Q: What does PET-MAD-S 1.6 (machine-learned potential) give for trigonal TaTi₂Si₃C₆ (P3m1, No. 156)?
A: The K0 is 190 GPa.

Task: estimate the MACE-MPA-0 (machine-learned potential) result for rhombohedral Pb₂Sn₂SeTe₃ (R3̄m, No. 166).
Answer: K0 38 GPa

Q: What does DFT (PBEsol) give for trigonal Ga₃SbN₃As (P3m1, No. 156)?
A: The K0 is 118 GPa.

Task: estimate the r2SCAN meta-GGA result for monoclinic Cd₃STeSe (Cm, No. 8).
Answer: K0 49 GPa

Q: What does PET-MAD-S 1.6 (machine-learned potential) give for Sn3Pb3C4Ge2 (Cm)?
A: The K0 is 78 GPa.

Task: estimate the DFT (PBEsol) result for orthorhombic TaTiSi₂ (Pmn2₁, No. 31).
Answer: K0 183 GPa

Q: What does DFT (PBEsol) give for tetragonal Hf₂VAu (P4/mmm, No. 123)?
A: The K0 is 149 GPa.

Q: What does SevenNet-l3i5 (machine-learned potential) give for CaLuZn (I4mm)?
A: The K0 is 33 GPa.